DFT results

Task: estimate the r2SCAN result for a La3Sn(110) slab (Pm-3m).
Answer: E_vac − E_F 2.82 eV

Task: estimate the r2SCAN result for the (001) surface of Ag4TeSe5 (I4/m).
Answer: E_vac − E_F 4.86 eV

Q: What does RPBE give for a PrPt2In6Sn(105) slab (I4/mmm)?
A: The E_vac − E_F is 3.73 eV.

Q: What does r2SCAN give for a Gd2PdAl3(10-12) slab (P63/mmc)?
A: The E_vac − E_F is 3.24 eV.

Q: What does r2SCAN give for a TiBe4(213) slab (I4/mmm)?
A: The E_vac − E_F is 4.09 eV.

Task: estimate the r2SCAN result for a L12 PdCu3(221) slab.
Answer: E_vac − E_F 4.61 eV

Task: estimate the r2SCAN result for a Mn2Ru3Ga4(10-13) slab (P-3m1).
Answer: E_vac − E_F 4.62 eV

Task: estimate the r2SCAN result for an Y5Sn4(010) slab (Pnma).
Answer: E_vac − E_F 4.63 eV

Q: What does r2SCAN give for the (11-20) surface of Zr5NiSn3 (P63/mcm) (no spin)?
A: The E_vac − E_F is 4.15 eV.

Task: estimate the r2SCAN result for the (061) surface of Tb2Co2In (Cmmm).
Answer: E_vac − E_F 3.53 eV

Q: What does r2SCAN give for the (110) surface of gamma''-NbNi3 (I4/mmm) (no spin)?
A: The E_vac − E_F is 4.58 eV.

Q: What does r2SCAN give for the (021) surface of HfZr2O (C2/c)?
A: The E_vac − E_F is 3.76 eV.

Q: What does r2SCAN give for the (201) surface of La2Pd2Pb (P4/mbm)?
A: The E_vac − E_F is 3.23 eV.

Task: estimate the r2SCAN+rVV10 result for a Cu2SnTe3(010) slab (Imm2).
Answer: E_vac − E_F 4.55 eV

Q: What does r2SCAN give for a Na2Zn3(011) slab (Immm)?
A: The E_vac − E_F is 3.11 eV.

Q: What does r2SCAN give for a Hf2Al(211) slab (I4/mcm)?
A: The E_vac − E_F is 4.18 eV.